DFT results

| compound | functional | structural energy difference ΔE relative to the fcc phase [meV/atom] |
|---|---|---|
| bcc Ru | EAM (force field) | 64.13 |